When Ni2Rh4GaAl (P4/mmm) is calculated with r2SCAN, the plasma frequency ω<sub>p</sub> is 4.58 eV, the Fermi-surface rms average of v<sub>F</sub> is 3.35 ×10⁵ m/s, the λ × ρ<sub>0</sub> is 12.4 ×10⁻¹⁶ Ω m², the ħω_p,min is 4.51 eV, the maximum plasma energy ħω_p is 4.61 eV and the ρλ product along the best axis is 12.3 ×10⁻¹⁶ Ω m².
When Ca6P3O (Cmc21) is calculated with r²SCAN+rVV10, the plasma frequency ω<sub>p</sub> is 1.54 eV, the Fermi-surface rms average of v<sub>F</sub> is 2.73 ×10⁵ m/s, the λ × ρ<sub>0</sub> is 62.8 ×10⁻¹⁶ Ω m², the ħω_p,min is 1.08 eV, the maximum plasma energy ħω_p is 2.05 eV and the ρλ product along the best axis is 38.5 ×10⁻¹⁶ Ω m².
We ran r2SCAN on AgCuSe<sub>2</sub> (C2/m, monoclinic) and found that its plasma frequency ω<sub>p</sub> is 2.85 eV, its Fermi-surface rms average of v<sub>F</sub> is 5.29 ×10⁵ m/s, its λ × ρ<sub>0</sub> is 34.7 ×10⁻¹⁶ Ω m², its ħω_p,min is 1.48 eV, its maximum plasma energy ħω_p is 3.40 eV and its ρλ product along the best axis is 25.7 ×10⁻¹⁶ Ω m².
We ran r²SCAN+rVV10 on Sb<sub>4</sub>Sn<sub>5</sub>Te (Immm, orthorhombic) and found that its plasma frequency ω<sub>p</sub> is 7.54 eV, its Fermi-surface rms average of v<sub>F</sub> is 12.9 ×10⁵ m/s, its λ × ρ<sub>0</sub> is 11.5 ×10⁻¹⁶ Ω m², its ħω_p,min is 7.14 eV, its maximum plasma energy ħω_p is 7.79 eV and its ρλ product along the best axis is 10.8 ×10⁻¹⁶ Ω m².
When GeNi<sub>2</sub>Pt<sub>3</sub> (Cmmm, orthorhombic) is calculated with r2SCAN, the plasma frequency ω<sub>p</sub> is 3.17 eV, the Fermi-surface rms average of v<sub>F</sub> is 2.84 ×10⁵ m/s, the λ × ρ<sub>0</sub> is 15.6 ×10⁻¹⁶ Ω m², the ħω_p,min is 2.61 eV, the maximum plasma energy ħω_p is 3.44 eV and the ρλ product along the best axis is 13.2 ×10⁻¹⁶ Ω m².
When Cu2AuCl6 (C2/c) is calculated with r²SCAN+U+rVV10, the plasma frequency ω<sub>p</sub> is 0.59 eV, the Fermi-surface rms average of v<sub>F</sub> is 0.68 ×10⁵ m/s, the λ × ρ<sub>0</sub> is 105 ×10⁻¹⁶ Ω m², the ħω_p,min is 0.52 eV, the maximum plasma energy ħω_p is 0.67 eV and the ρλ product along the best axis is 86.8 ×10⁻¹⁶ Ω m².
When CaLaPd2Pt6B2 (P6/mmm) is calculated with r2SCAN, the plasma frequency ω<sub>p</sub> is 3.64 eV, the Fermi-surface rms average of v<sub>F</sub> is 5.85 ×10⁵ m/s, the λ × ρ<sub>0</sub> is 22.9 ×10⁻¹⁶ Ω m², the ħω_p,min is 3.10 eV, the maximum plasma energy ħω_p is 4.53 eV and the ρλ product along the best axis is 15.3 ×10⁻¹⁶ Ω m².
When PaHBr2 (P63/mmc) is calculated with r²SCAN+rVV10, the plasma frequency ω<sub>p</sub> is 0.30 eV, the Fermi-surface rms average of v<sub>F</sub> is 1.36 ×10⁵ m/s, the λ × ρ<sub>0</sub> is 814 ×10⁻¹⁶ Ω m², the ħω_p,min is 0.01 eV, the maximum plasma energy ħω_p is 0.37 eV and the ρλ product along the best axis is 543 ×10⁻¹⁶ Ω m².